Calculated properties

We ran SevenNet-l3i5 (machine-learned potential) on In₅AlP₆ [Cm] (remark: without LO-TO splitting) and found that its highest-frequency Γ mode without LO–TO splitting is 401 cm^-1. When Zn₂HfBa [P4/mmm] (-2% uniaxial strain along [110]) is calculated with DFT (PBEsol) (remark: without LO-TO splitting), the highest-frequency Γ mode without LO–TO splitting is 153 cm^-1. When an isolated sheet of GaIn₃Se₃S is calculated with DFT (PBEsol) (remark: without LO-TO splitting), the highest-frequency Γ mode without LO–TO splitting is 298 cm^-1. When ordered In₀.₅Ga₀.₅Se [R3m] is calculated with PBE+D3(BJ) (remark: without LO-TO splitting), the highest-frequency Γ mode without LO–TO splitting is 263 cm^-1. When cubic sodium thioantimonate (+1% uniaxial strain along [111]) is calculated with DFT (PBEsol) (remark: without LO-TO splitting), the highest-frequency Γ mode without LO–TO splitting is 371 cm^-1. We ran DFT (PBE) on Rb2ClBr [P4/mmm] (-1.5% biaxial strain in the (001) plane) (remark: without LO-TO splitting) and found that its highest-frequency Γ mode without LO–TO splitting is 123 cm^-1. We ran Tersoff (force field) on ordered Ge₀.₁₂₅Si₀.₈₇₅ [P4̄m2] (-3% biaxial strain in the (001) plane) (remark: without LO-TO splitting) and found that its highest-frequency Γ mode without LO–TO splitting is 551 cm^-1. When ordered Ge₀.₃₇₅Si₀.₆₂₅ [Cm] (-1.5% uniaxial strain along [100]) is calculated with PET-OMat-S (machine-learned potential) (remark: without LO-TO splitting), the highest-frequency Γ mode without LO–TO splitting is 483 cm^-1.